First-principles data

r2SCAN with spin–orbit coupling run on C16H14N4OS (P-1) finished: spin-orbit-induced spin splitting in the valence band = 0.00 meV, linear-in-k valence-band spin-splitting parameter = 0.00 eV Å, spin splitting of the conduction band = 0.00 meV, SOC-induced spin-splitting parameter α (conduction band) = 0.00 eV Å
r2SCAN with spin–orbit coupling run on Rb2Sn2(NH3) (P2_1/c) finished: spin-orbit-induced spin splitting in the valence band = 0.00 meV, linear-in-k valence-band spin-splitting parameter = 0.00 eV Å, spin splitting of the conduction band = 0.00 meV, SOC-induced spin-splitting parameter α (conduction band) = 0.00 eV Å
r2SCAN with spin–orbit coupling run on Fr3Rb5H8 (R-3m) finished: spin-orbit-induced spin splitting in the valence band = 0.00 meV, linear-in-k valence-band spin-splitting parameter = 0.00 eV Å, spin splitting of the conduction band = 0.00 meV, SOC-induced spin-splitting parameter α (conduction band) = 0.00 eV Å
r2SCAN with spin–orbit coupling run on AgZnPS4 (Pna2_1) finished: spin-orbit-induced spin splitting in the valence band = 0.00 meV, linear-in-k valence-band spin-splitting parameter = 0.07 eV Å, spin splitting of the conduction band = 0.00 meV
r2SCAN with spin–orbit coupling run on Tl2IBr3 (Ibam) finished: spin-orbit-induced spin splitting in the valence band = 0.00 meV, linear-in-k valence-band spin-splitting parameter = 0.00 eV Å, spin splitting of the conduction band = 0.00 meV, SOC-induced spin-splitting parameter α (conduction band) = 0.00 eV Å
r2SCAN with spin–orbit coupling run on Ba3Y4O9 (R32) finished: spin-orbit-induced spin splitting in the valence band = 0.00 meV, spin splitting of the conduction band = 0.00 meV
r2SCAN with spin–orbit coupling run on C13H8O3S (C2/c) finished: spin-orbit-induced spin splitting in the valence band = 0.00 meV, linear-in-k valence-band spin-splitting parameter = 0.00 eV Å, spin splitting of the conduction band = 0.00 meV, SOC-induced spin-splitting parameter α (conduction band) = 0.00 eV Å
r2SCAN with spin–orbit coupling run on C20H18N2O8 (P-1) finished: spin-orbit-induced spin splitting in the valence band = 0.00 meV, linear-in-k valence-band spin-splitting parameter = 0.00 eV Å, spin splitting of the conduction band = 0.00 meV, SOC-induced spin-splitting parameter α (conduction band) = 0.00 eV Å